{"formula": "mercurous tellurite", "sg": "Pma2", "xc": "HSE06 hybrid DFT", "calculated least direct gap [eV]": 3.29}
{"formula": "Mg2P2O7·3H2O", "sg": "P1", "xc": "HSE06 hybrid DFT", "calculated least direct gap [eV]": 7.46}
{"formula": "Si2Te3", "sg": "C2/m", "xc": "HSE06 hybrid DFT", "calculated least direct gap [eV]": 2.02, "lab value": "Si2Te3 (hexagonal, P-31c): band gap = 1.89 eV"}
{"formula": "Y2NCl3", "sg": "C2/c", "xc": "HSE06 hybrid DFT", "calculated least direct gap [eV]": 4.98, "density [g/cm³]": 3.76, "energy above competing phases [meV/atom]": 7}
{"formula": "TlSbSeS", "sg": "Pm", "xc": "HSE06 hybrid DFT", "calculated least direct gap [eV]": 1.00}
{"formula": "olivine-type Ca2SnS4", "xc": "r²SCANh", "calculated least direct gap [eV]": 3.51, "density [g/cm³]": 2.89, "lab value": "density = 2.9256 g/cm³ (orthorhombic, calculated from X-ray cell)"}
{"formula": "FeS2O6F2", "sg": "C2", "xc": "B3LYP", "calculated least direct gap [eV]": 3.94, "density [g/cm³]": 2.66}
{"formula": "Ra2SnBr3Cl3", "sg": "P31m", "xc": "HSEsol", "calculated least direct gap [eV]": 4.74, "calculated band gap with spin-orbit coupling [eV]": 4.29, "density [g/cm³]": 5.49, "energy above competing phases [meV/atom]": 26}
{"formula": "Cs2ZnSiO4", "sg": "I-4", "xc": "r²SCANh", "calculated least direct gap [eV]": 5.73, "density [g/cm³]": 5.18, "energy above competing phases [meV/atom]": 14}
{"formula": "Ba2Fe6O11", "sg": "R3", "xc": "r²SCAN+U", "calculated least direct gap [eV]": 2.59}
{"formula": "KAc5Bi4S2", "sg": "P-3m1", "xc": "HSE06 hybrid DFT", "calculated least direct gap [eV]": 0.82}
{"formula": "B2SO6", "sg": "P43212", "xc": "PBE0", "calculated least direct gap [eV]": 9.33, "density [g/cm³]": 2.60, "energy above competing phases [meV/atom]": 98}
{"formula": "RbLu2F7", "sg": "C2/m", "xc": "HSE06 hybrid DFT", "calculated least direct gap [eV]": 9.03}
{"formula": "AgMgScF6", "sg": "Imma", "xc": "HSE06 hybrid DFT", "calculated least direct gap [eV]": 5.14}
{"formula": "Li3ScO3", "sg": "Pm-3m", "xc": "HSE06 hybrid DFT", "calculated least direct gap [eV]": 3.50}
{"formula": "Yb2AlTaO6", "sg": "Fm-3m", "xc": "HSE06 hybrid DFT", "calculated least direct gap [eV]": 2.35}